Calculated properties

| crystal | space group | case | functional | remark | result |
|---|---|---|---|---|---|
| gas-phase ligand-exchange reaction HfCl$_4$ + In(CH$_3$)$_3$ → Hf(CH$_3$)Cl$_3$ + In(CH$_3$)$_2$Cl | - | - | ωB97M-V//ωB97X-D3(BJ) | not checked against measurements | ΔH$_{rxn}$ at 298 K 21.5 kJ/mol; molar Gibbs energy change on reaction at 100 °C and a pressure of 1 bar 18.1 kJ/mol; molar Gibbs energy change on reaction at 200 °C and a pressure of 1 bar 16.7 kJ/mol; molar Gibbs energy change on reaction at 300 °C and a pressure of 1 bar 15.3 kJ/mol; molar Gibbs energy change on reaction at 400 °C and a pressure of 1 bar 13.8 kJ/mol |
| CH$_3$* on Al$_3$Ta(110) (Al-terminated) with 7.2 Br per nm² pre-adsorbed | - | supercell area of 1.4 nm² | rev-vdW-DF2 | the surface itself rearranges; the layer rearranges into a lower form than its reference; may include a further rebuilding of the surface | Bader charge on the adsorbate (net) -0.68 e; work function change upon adsorption, ΔΦ 0.04 eV; largest harmonic frequency of the adsorbed species 3047 1/cm |
| additional Br atom in a-WN | - | in one cell, at the most stable site, with nearby atoms W 2.62, W 2.65, N 2.77, N 2.97, W 2.99, W 3.03, W 3.06, W 3.10, W 3.26, W 3.27 Å away | r²SCAN | a most stable site has a host atom moved to another place, and a lower one may have been missed; a learned potential made the glass | Bader charge on Br -0.56 e; approximate partial molar volume of bromine (per atom) 10.9 Å³; max. host atom displacement (N moves most) 2.23 Å |
| splitting of CH$_3$N(CH$_3$)NH* into N(CH$_3$)$_2$* + NH* on the mixed hafnium/nitrogen-terminated HfN(100) surface | - | - | rev-vdW-DF2 | this method missed its lab check | E$_a$ from the adsorbed reactant 0.79 eV |
| a-InGaZnO$_4$ with 6.9 surface OH sites per nm² | - | band of the Ga-O stretch of OH bonded to Ga (one mode per cell) at the reacting site after the step O-SiH3* + H2O → O-SiH2(OH)* + H2 (earlier: SiH3(NiPr2) binds at O-H and loses NiPr2 as HNiPr2), 1.2 nm² surface cell | rev-vdW-DF2 | one small patch, and a learned potential made the glass; the product may have lower forms | mean bond length ⟨r⟩ of the stretching bonds 1.845 Å |
| cubic ZnTe | - | V$_{\mathrm{Zn}}$-Al$_{\mathrm{Zn}}$, q = -1, point group Cs | r²SCAN | - | average distance between the defect Al and its 4 neighbouring Te atoms in a supercell of 64 lattice sites sampled at a single k-point 2.646 Å; total spin moment m$_{spin}$ 0 Bohr magnetons |
| MoO$_2$I$_2$* → MoO$_2$I* + I* on Mo(110) precovered with 8.9 C/nm² | - | supercell area of 1.12 nm² | r²SCAN+rVV10//rev-vdW-DF2 | this method puts whole depositions too far uphill; the surface itself rearranges; the layer rearranges into a higher form than its reference, and a lower one may exist; it may split as it lands; the layer has a lower arrangement that the search missed; may include a further rebuilding of the surface | energy of reaction with all species adsorbed separately -0.13 eV |
| transition state of the gas-phase ligand exchange Ir(acac)(cod) + SiH(CH3)3 → IrH(cod) + Si(CH3)3(OC(CH3)(CHC(CH3)(O))) | - | singlet path, step 2 of 2; acac: acetylacetonate, cod: 1,5-cyclooctadiene | ωB97X-D3(BJ) | - | absolute value of the imaginary frequency 137 1/cm; internuclear distance R(Ir–Si) of the additional bond between the two reactant fragments 2.86 Å; Mayer bond order for the additional inter-reactant Ir-Si bond 0.25; Hirshfeld charge of the first reactant fragment -0.02 e |
| α-cristobalite SiO$_2$(101) slab terminated by 4.9 single Si–OH groups per nm² of surface | - | etch step (*NH)SiF3 + HF(g) → *NH2 + SiF4(g) (HF breaking the last Si-N back bond), cell area 1.63 nm² | HSE06-D3(BJ)//r²SCAN+rVV10 with a CCSD(T) cluster correction | not checked against measurements; the reference surface relaxed to a lower form | binding energy of the reactant to the surface (negative if bound) -0.55 eV; ΔE (separated reactants → separated products) -0.38 eV; E(adsorbed products) − E(separated reactants) -0.68 eV; desorption energy E$_{des}$ of the volatile product 0.31 eV |
| non-crystalline In–Ga–Zn oxide with [In]:[Ga]:[Zn] = 1:3:6 | - | O atom (bonded to 3 Zn; 2.74 Å from the defect) at an O vacancy (charge 0; the missing O was bonded to 4 Zn; nearest metals Zn at 1.6 Å, Zn at 1.8 Å, Zn at 1.8 Å, Zn at 2.9 Å and Zn at 3.1 Å) | r²SCAN | such values missed their lab check; a learned potential made the glass | oxygen-17 quadrupolar coupling C_Q 2.98 MHz; EFG asymmetry parameter η 0.79 |
| near-interface V_O–S complex for SiO$_2$ on Si$_{0.5}$Ge$_{0.5}$(001) pseudomorphically strained to Si | - | d$_{int}$ = 0.3 Å (in Si$_{0.5}$Ge$_{0.5}$, from interface #1) | HSE06 | one site in one model; not checked against measurements | passivation reaction energy (negative if exothermic) exchanging atoms with orthorhombic S8 (Fermi level at mid-gap of Si0.5Ge0.5) -1.88 eV; passivation reaction energy (negative if exothermic) from H2S, releasing H2 (Fermi level at mid-gap of Si0.5Ge0.5) -1.46 eV |
| beta-Si$_3$N$_4$ | P6$_3$/m, No. 176 | C$_{\mathrm{N}}$-B$_{\mathrm{Si}}$, at the N site with 3 Si neighbors (average distance 1.73 Å), spin moment 0 μB in the +2 charge state and 1 μB in the +1 charge state | HISS | such values missed their lab check | structural relaxation energy of the q = +2 state from the atomic positions of the q = +1 state 1.16 eV; Huang–Rhys factor on the q = +2 potential energy surface, starting from the q = +1 structure 30; 1D effective phonon energy ħΩ, charge +2, +2/+1 CCD 33 meV; structural relaxation energy of the q = +1 state from the atomic positions of the q = +2 state 2.22 eV; Huang–Rhys factor on the q = +1 potential energy surface, starting from the q = +2 structure 37; 1D effective phonon energy ħΩ, charge +1, +2/+1 CCD 57 meV |
| HCOOH* → HCO* + OH* on CO-precovered Ru(10$\bar{1}$5) (8.9 CO/nm²) | - | supercell area of 1.35 nm² | harmonic transition-state theory on rev-vdW-DF2 | this method missed its lab check on clean surfaces' barriers; the layer rearranges into a higher form than its reference, and a lower one may exist; the barrier may be too high, as the path starts above the reactants' lowest state; the search may have missed a lower arrangement of the layer | decadic logarithm of the forward rate coefficient in s⁻¹ at 200 °C 1.2; decadic logarithm of the forward rate coefficient in s⁻¹ at 300 °C 3.1; decadic logarithm of the forward rate coefficient in s⁻¹ at 400 °C 4.4; log₁₀(k_−1/s⁻¹), reverse step, per site with θ = 1 for each reacting adsorbate, T = 300 °C 0.0 |
| dissociation of adsorbed H$_2$ into 2 adsorbed H atoms on Ir(111) at a N precoverage of 5.8 nm⁻² | - | supercell area of 1.03 nm² | r²SCAN+rVV10//rev-vdW-DF2 | not checked against measurements; a stray imaginary mode, so a lower structure may lie near | energy of reaction with all species adsorbed separately -1.08 eV |
| Ga-adatom-stabilized clean GaN(000$\bar{1}$)-(2×2) surface | - | neutral Ge atom on Ga's site, 1.05 nm² supercell | r²SCAN+rVV10 | this method missed its lab check; the polar slab has an unscreened field; the reference has a trapped carrier, so it depends on that one's depth | ΔE$_{seg}$(6→adatom), negative = favourable 0.09 eV; E$_{seg}$ (layer 6 → layer 2), negative if favorable -0.62 eV; segregation energy to the 4th atomic layer from the 6th (negative = energetically favored) -0.13 eV |
| diffusion of the interstitial H along the coincidence interface of Si-terminated NiSi2(111) with O-terminated α-quartz SiO2(0001) | - | matched at 7:4 surface cells, rotated by 19.1°, SiO2 strained by 2.4% and 2.4% | PBEsol | the same calculation in r2SCAN missed its lab check; an idealized interface; may depend on the cell's width; some host atoms leave their sites in the lowest form | segregation energy referenced to the identical defect in bulk NiSi$_2$ (negative values favor segregation) -1.62 eV |
| amorphous phase of Y$_2$Si$_2$O$_7$ | - | one triplet O2 molecule | transition-state theory on r²SCAN+rVV10 | not checked against measurements; a learned potential made the glass; the search can miss sites where the gas takes an electron or reacts; uncertain by an order of magnitude or more; a real film may be far more permeable; in some cells a lower path may be missing, or what the saddle joins is unconfirmed, or the barrier is only a lower bound for its path, or the gas is partly an ion, which semilocal DFT favours, or some of the gas's spin passes to the glass, or one of the path's saddles is unconfirmed, so the barrier may be too low, or the top is approximate, as no saddle converged | log10 permeability in mol/(m s Pa) at 25 °C (dilute-gas limit, median of 5 cells) -61.9; log10 permeability in mol/(m s Pa) at 200 °C (dilute-gas limit, median of 5 cells) -44.8; log10 permeability in mol/(m s Pa) at 400 °C (dilute-gas limit, median of 5 cells) -36.1; log10 permeability in mol/(m s Pa) at 900 °C (dilute-gas limit, median of 5 cells) -27.2 |
| diamond cubic Si | - | S$_{\mathrm{Si}}$-Ge$_{\mathrm{Si}}$, μ$_{tot}$(q = +2) = 0 μB, μ$_{tot}$(q = +1) = 1 μB | r²SCAN | such values missed their lab check | full width at half maximum of the emission band at 0 K for electron capture at charge +2 0.04 eV |
| zircon-type ZrSiO$_4$ | - | V$_{\mathrm{Si}}$-V$_{\mathrm{O}}$, charge -3, spin 1/2, about Cs symmetry, nucleus: Si with 4 O at 1.62 Å, 3.65 Å from the atom with the most spin | HSE06 | the isotropic part lacks core polarization | isotropic ²⁹Si hyperfine parameter A$_{iso}$ -21.0 MHz; axial component b of the ²⁹Si hyperfine tensor (A∥ = a + 2b) -1.04 MHz |
| the aqueous cleavage of the Al-P bond of AlCl2(H2O)-PH2 (a cluster model of AlP) by water | - | 3 further explicit waters, in pure water, hydrolysis | PBE0-D3(BJ)/SMD//B3LYP-D4 | this method missed its lab check; the metal has fewer neighbors than in many solids, so may react far more easily than its film; the metal may hold too few waters; ωB97M-V's barriers on metals are below measured ones | Gibbs free energy barrier at 25 °C (largest rise from the reactants or any preceding minimum) 29.1 kJ/mol; lg(k/s⁻¹) per bond from Eyring theory in pure H2O at 25 °C 7.7 |
| baddeleyite-type HfO$_2$ | - | Ag$_{\mathrm{Hf}}$, charge -2, spin 1/2, about C1 symmetry, nucleus: Hf with 7 O at 1.99 to 2.27 Å, 3.7 Å from the atom with the most spin | HSE06 | - | net spin within the atom's Voronoi cell 0.004 electrons; atomic p spin population ρ$_p$ (PAW sphere) 0.001 electrons; integrated d spin density inside the atomic PAW sphere 0.003 electrons |
| Zn-substituted GaP (F-43m, 1.56% Zn occupancy on the Ga site, 3.9×10²⁰ cm⁻³) | - | non-SOC calculation, ordered array of neutral impurities, host at its undoped r2SCAN lattice constants | LAK on r²SCAN geometries | not checked against measurements | penetration of the Fermi level into the valence band 0.128 eV; Fermi level position below the conduction band minimum 2.347 eV |
| the aqueous cleavage of the Si-O bond of Si(OSiH3)(OH)2-OSiH3 (a cluster model of SiO2) by HF2⁻ | - | 6 further explicit waters, etchant at 1 mol/L, associative path | ωB97M-V/SMD//B3LYP-D4 | this method missed its lab check; the change with temperature is unreliable | Gibbs free energy barrier at 80 °C (largest rise from the reactants or any preceding minimum) 55.7 kJ/mol; log10 of the per-bond transition state theory rate in s⁻¹ at 80 °C in 1 M etchant 4.6 |
| HI* on Al/Ni-terminated NiAl(110) precovered with 7.5 I*/nm² | - | supercell area of 0.94 nm² | rev-vdW-DF2 | this method missed its lab check on clean surfaces | adsorbate binding energy (negative = attractive) -0.31 eV |
| polar orthorhombic (Pca21) ZrO$_2$ with Mg on 6.25% of the cation sites and Nb on 12.5% of the cation sites | - | unstressed, one Zr$_{26}$Nb$_4$Mg$_2$O$_{64}$ SQS, uniform polarization inversion, SA-type oxygen displacement across the cation planes, Pbcm structure on the path | r²SCAN | not checked against measurements | ΔE$_{sw}$ (switching barrier) 140.8 meV per formula unit; energy difference between the reversed and initial states at fixed dopant positions 4.8 meV per formula unit; c-axis spontaneous polarization, half the polarization change on switching 71.3 μC cm⁻² |
| amorphous In-Ga-Zn oxide (In:Ga:Zn = 3:2:1) | - | O atom (neighbours Ga at 1.93 Å (which has 4 O), In at 2.18 Å (6 O), In at 2.26 Å (4 O), In at 2.27 Å (6 O); 2.56 Å from the defect) at an O vacancy (charge 0; the missing O was bonded to 2 In and 1 Ga; nearest metals In at 1.5 Å, In at 1.8 Å, Ga at 2.2 Å, In at 3.6 Å and Ga at 3.7 Å), 1 eV broadening, energy scale calibrated to ZnO's measured peak | r²SCAN with a full core hole | such values missed their lab check; a learned potential made the glass; the structure isn't a minimum in HSE06 | O K-edge absorption onset at a cross section of 0.25 Mb 531.26 eV; spectral centroid E$_c$ of the oxygen K-edge absorption in the range 528 to 548 eV 538.35 eV; O K-edge XAS peak position (1st of 3 peaks) 533.9 eV; energy of the 2nd of 3 peaks in the O K-edge XANES 538.1 eV; E$_{peak}$ (O K-edge absorption, peak 3 of 3) 542.3 eV |
| two-layer PtSSe on SnS$_2$ heterostructure in the AbC BaC stacking, with S-Pt-Se sequence from the bottom in the top layer | - | stacking written from the bottom layer up, anion sites capitalized, lattice mismatch fully accommodated by strain | optB86b-vdW | not checked against measurements | electrostatic potential jump from the vacuum below to the vacuum above 498.7 mV; interlayer shear frequency ω$_S$ in the rigid-layer model 20.1 1/cm; rigid-layer breathing mode frequency 29.1 1/cm |
| gas-phase ion-pair formation e⁻ + La(iPr-fmd)3 → La(iPr-fmd)2⁺ + iPr-fmd⁻ + e⁻ | - | iPr-fmd: N,N'-diisopropylformamidinato | PBE0-D3(BJ)//ωB97X-D3(BJ) | not checked against measurements | reaction threshold energy from thermochemistry at 0 K 6.98 eV |
| HfO$_2$ on Si(001) with an interfacial SiO$_2$ layer | - | added Si atom (bonded to 4 O at 1.61 to 1.66 Å; 1.9 Å into the amorphous HfO2 from the SiO2/HfO2 interface nearest the channel's lower face) at Si on Hf's site (charge 0; 1.9 Å into the amorphous HfO2 from the SiO2/HfO2 interface nearest the channel's lower face) in a stack | r²SCAN ΔSCF on HSE06 geometries | atoms' shifts narrowly missed their lab check; one small model of the interface; includes a wider rearrangement of the stack; the frozen core made Si's shifts 12% too large in test molecules; includes this model's interface dipole | Si 2p BE shift (zero at the mean line inside defect-free Si) 3.62 eV |
| an extra Ir atom in silicon-rich hydrogenated amorphous silicon nitride (SiN:H) with 13% H | - | mean over cells' lowest sites | PBEsol on r²SCAN geometries | not checked against measurements; the glass is a bond-switching model; an electronic state is unsure | (+1/0) level relative to the valence band maximum 0.74 eV; (0/-1) level relative to the valence band maximum 0.85 eV |
| bare Al(111) | - | ordered monolayer of the alcohol C8H18O (R-OH → RO* + ½ H2, R = octyl), 4.15 molecules per nm², 2 per cell | optB88-vdW on rev-vdW-DF2 geometries | not checked against measurements; noisy by about 0.05 eV | WF of the uncoated surface 4.22 eV |
| the reaction AlH2(Me-amd)* → AlH(Me-amd)* + H* on Al-terminated Ni2Al3(10-11) | - | Me-amd: N,N'-dimethylacetamidinate | harmonic transition-state theory on r²SCAN+rVV10//rev-vdW-DF2 | the same calculation in rev-vdW-DF2 missed its lab check on barriers | decadic logarithm of the forward rate coefficient in s⁻¹ at 200 °C 5.3; decadic logarithm of the forward rate coefficient in s⁻¹ at 300 °C 6.8; decadic logarithm of the forward rate coefficient in s⁻¹ at 400 °C 7.8; log₁₀(k_−1/s⁻¹), reverse step, per site with θ = 1 for each reacting adsorbate, T = 300 °C 6.6; log10 of the reaction probability per gas-surface collision at 300 °C 0.0 |